First-principles data

VFe4AlSi2 (R3m), R3m order with 25% unlike pairs
functional: MACE-MPA-0 (machine-learned potential)
transverse elastic wave velocity in the polycrystal: 4.204 km/s
Debye temperature derived from elastic moduli: 629.8 K

FeGaSn (Pmmm)
functional: HSE06 hybrid DFT
remark: not the ground state; doubtful
theoretical band gap: 0.00 eV